Task: estimate the r2SCAN+rVV10 result for the band of the bend of SiH bonded to two Ge (mixed with the bend of H bonded to two Si; the lower in wavenumber of 2 such; one mode per cell) at the reacting site after the step H* + H* → H2(g) (with both atoms from the first of two neighbouring top atoms that aren't dimerised (SiH-H and SiH-H); each site atom also has an outer H) on H-covered Ge(001)-2×1, with its top layer of Si (2.6 nm² supercell) (remark: not checked against measurements; the product may have lower forms).
Answer: IR band intensity per simulation cell (electric field along the surface normal) 0.0 km/mol

Task: estimate the r2SCAN+rVV10 result for the band of the umbrella of CH3 bonded to Hf (one mode per cell) at the reacting site after the step O-H* + Hf(MeCp)2Me(OMe) → O-Hf(MeCp)Me(OMe)* + MeCpH on hydroxylated α-cristobalite SiO2(101) (single silanols, 4.9 OH/nm²) (1.6 nm² supercell) (remark: not checked against measurements; the product may have lower forms).
Answer: IR band intensity per simulation cell (electric field along the surface normal) 1.0 km/mol

Task: estimate the DFT-PBEsol result for the band of the Si-O stretch of O bonded to Ga and Si (one mode per cell) at the reacting site before the step O-SiH2(NEt2)* + H2O → O-SiH2(OH)* + HNEt2 (earlier: SiH2(NEt2)2 binds at O-H and loses NEt2 as HNEt2) on amorphous InGaZnO4 with 6.9 OH per nm² (1.2 nm² cell) (remark: not checked against measurements; one small patch, and a learned potential made the glass; rough, from few k-points).
Answer: infrared band strength per cell, summed over the two in-plane axes 490 km/mol

Task: estimate the DFT-PBEsol result for the band of the symmetric Si-O stretch of O bonded to C and Si (mixed with the Si-C stretch of CH2 bonded to C and Si; skeletal bend at Si bonded to C, N and two O; the higher in wavenumber of 2 such; one mode per cell) at the reacting site after the step N-H* + Si(nPr)(OMe)3 → N-Si(nPr)(OMe)2* + MeOH on β-phase Si3N4 (0001) surface with areal densities of 6.0 NH2/nm² and 6.0 NH/nm² (1.5 nm² supercell) (remark: not checked against measurements; the product may have lower forms; rough, from few k-points).
Answer: infrared band strength per cell, summed over the two in-plane axes 130 km/mol

Q: What does rev-vdW-DF2 give for the band of the bend of CH bonded to two C and Pt (mixed with the bend of CH bonded to two C, Ir and Pt; the 2nd highest in wavenumber of 6 such; one mode per cell) at the reacting site after the step Pt(MeCp)Me3 → C9H15Pt* + H* (Pt(MeCp)Me3 dissociates at a C-H bond of the ring's methyl) on Ir(111) surface with a (2×2) overlayer of O in fcc hollows at 0.25 ML coverage (1.0 nm² supercell) (remark: not checked against measurements; the product may have lower forms)?
A: The IR band intensity per simulation cell (electric field along the surface normal) is 0.0 km/mol.

Task: estimate the rev-vdW-DF2 result for the band of the twist of NH2 bonded to two Ru (one mode per cell) at the reacting site before the step NH2* → NH* + H* (earlier: NH2 is adsorbed alone) on bare Ru(0001) (1.0 nm² cell) (remark: not checked against measurements).
Answer: IR band intensity per simulation cell (electric field along the surface normal) 0.0 km/mol

Task: estimate the DFT-PBEsol result for the band of the umbrella of GeH3 bonded to Ge (one mode per cell) at the reacting site after the step GeH4(g) → GeH3* + H* (at two bonded surface atoms (bare Ge and bare Ge)) on otherwise hydrogen-terminated Si(110) surface (1.3 nm² supercell) (remark: not checked against measurements; the product may have lower forms; rough, from few k-points).
Answer: infrared band strength per cell, summed over the two in-plane axes 170 km/mol

Q: What does r2SCAN+rVV10 give for the band of the rock of CH3 bonded to Si (mixed with the rock of CH3 bonded to Mo and Si; the higher in wavenumber of 2 such; one mode per cell) at the reacting site after the step SiHMe3 → SiMe3* + H* on bare Mo(110) (1.1 nm² cell) (remark: not checked against measurements; the product may have lower forms)?
A: The IR band intensity per simulation cell (electric field along the surface normal) is 0.0 km/mol.

Task: estimate the DFT-PBEsol result for the band of the Hf-Cl stretch of Cl bonded to Hf (mixed with the Cu-O stretch of O bonded to three Cu and Hf; one mode per cell) at the reacting site after the step HfCl4 → HfCl3* + Cl* on bare Cu2O(111) (1.2 nm² cell) (remark: not checked against measurements; another termination may be more stable; the product may have lower forms; less sure, as it couples to atoms that were held).
Answer: IR band intensity per simulation cell (electric field along the surface normal) 47 km/mol

Task: estimate the r2SCAN+rVV10 result for the band of the scissor of NH2 bonded to Hf (2 modes per cell) at the reacting site after the step N-H* + N-Hf(NH2)3* → (N)2Hf(NH2)2* + NH3 (earlier: HfCl4 binds at N-H and loses Cl as HCl, then NH3 replaces the grafted group's Cl with NH2, releasing HCl (three times)) on AlN(10-10), with one NH2 on each top Al and one H on each top N (0.9 nm² cell) (remark: not checked against measurements; the product may have lower forms).
Answer: IR band intensity per simulation cell (electric field along the surface normal) 28 km/mol

Task: estimate the rev-vdW-DF2 result for the band of the bend of CH bonded to two C and Ru (the 6th highest in wavenumber of 6 such; 3 modes per cell) at the reacting site after the step RuCp2 → Ru(C5H5)* + C5H5* on pristine Al(111) (1.1 nm² supercell) (remark: not checked against measurements; the product may have lower forms).
Answer: IR band intensity per simulation cell (electric field along the surface normal) 49 km/mol

Q: What does r2SCAN+rVV10 give for the band of the O-H stretch of OH bonded to two Al (the lower in wavenumber of 2 such; one mode per cell) on amorphous Al2O3 slab bearing 7.2 OH per square nanometer of surface (1.1 nm² supercell) (remark: not checked against measurements; one small patch, and a learned potential made the glass)?
A: The IR band intensity per simulation cell (electric field along the surface normal) is 37 km/mol.

Q: What does rev-vdW-DF2 give for the band of the O-H stretch of hydrogen-bonded OH bonded to two Hf (the lower in wavenumber of 2 such; one mode per cell) at the reacting site after the step O-H* + MoOCl4 → O-MoOCl3* + HCl on hydroxylated monoclinic HfO2(-111), with 2.3 terminal OH and 2.3 bridging OH per nm² (1.3 nm² cell) (remark: not checked against measurements; other bonds also changed, which the equation doesn't show; the product may have lower forms)?
A: The IR band intensity per simulation cell (electric field along the surface normal) is 82 km/mol.

Task: estimate the DFT-PBEsol result for the band of the rock of CH3 bonded to C (mixed with the wag of CH2 bonded to C and Zn; the 2nd highest in wavenumber of 4 such; one mode per cell) at the reacting site after the step ZnEt2 → ZnEt* + Et* on pristine Rh(111) (1.0 nm² supercell) (remark: not checked against measurements; the product may have lower forms).
Answer: IR band intensity per simulation cell (electric field along the surface normal) 57 km/mol